1. FeAl$_2$O$_4$ (space group I4$_1$/amd): r²SCAN+U and HSE06 wavenumber of the highest-lying longitudinal polar phonon 823 cm⁻¹